crystal & symmetry & system & theory & remark & energy of substitution [eV] \\
\hline
CdHg$_{3}$STe$_{3}$ & R3m, #160 & point defect $\mathrm{Ga_{Cd}}$, 1 in 4 & r2SCAN & - & 0.7 \\
CsClF$_{2}$ & R-3m, #166 & point defect $\mathrm{S_{Cl}}$, 1 in 8 & HSE06 & doubtful: it relaxed to a cell whose proportions differ from the given one's by over 8% & 1.2 \\
Y$_{2}$Ru$_{2}$O$_{7}$ pyrochlore & - & point defect $\mathrm{Sn_{Y}}$, 1 in 8 & BEEF-vdW & doubtful: it includes the strain energy of another functional's geometry & 4.8 \\
Hf$_{6}$PtSn & Pm-3, #200 & point defect $\mathrm{Fe_{Pt}}$, 1 in 4 & r2SCAN & doubtful & 3.1 \\
M'-YTaO$_{4}$ & - & point defect $\mathrm{Nb_{Y}}$, 1 in 4 & HSE06 & doubtful: it includes the strain energy of another functional's geometry & 5.2 \\
Ni3ZnAl2 & P4/mmm & Cu substituting for Al, 1 in 8 & HSE06 & - & 1.5 \\
tetragonal perovskite SrHfO$_{3}$ & - & point defect $\mathrm{Ir_{Sr}}$, 1 in 6 & vdW-DF-C09 & doubtful: it includes the strain energy of another functional's geometry & 11.3 \\
HfZrCTe & P-3m1 & Ta substituting for Hf, 1 in 8 & r2SCAN+SOC & doubtful: it includes the strain energy of another functional's geometry & 1.3 \\